Simulation summary

Crystal  Symmetry  System  Method  Remark  Result
SnH4 adsorbed on silanol-terminated α-cristobalite SiO2(101), 4.9 single (non-geminal) silanols per nm²  -  not dissociated, surface concentration 0.61E14 cm-2  ωB97M-V//r2SCAN+rVV10  the same calculation in r2SCAN+rVV10 missed its lab check  adsorption energy (negative if bound) -0.30 eV
Cu (copper)  Fm-3m, no. 225  W impurity on the (111) surface, terrace adsorption of atomic W, line density 1 per 7.6 Å of step, non-reconstructed (332) vicinal face with close-packed B steps (triangular risers), 11.7 Å terrace width  DFT-PBEsol  -  magnetic moment of W 2.3 μB